Formula	Symmetry	System	Functional	Result
La2Rh3IrSi4	Ibam, no. 72	substrate: Si(001)	DFT (r2SCAN)	in-plane strain for the best simple epitaxial match to the silicon (001) substrate 6.6 %; area of the smallest cell lattice-matched to silicon (001) to within 2% 133 Å²
UCo2P2	I4/mmm, no. 139	substrate: Si(001)	DFT (r2SCAN)	in-plane strain for the best simple epitaxial match to the silicon (001) substrate 0.2 %; lattice mismatch strain on Si(001) (best symmetry-preserving match) 0.2 %; ε_misfit for the best simple lattice match to Si(001) without symmetry breaking 0.2 %; area of the smallest cell lattice-matched to silicon (001) to within 2% 15 Å²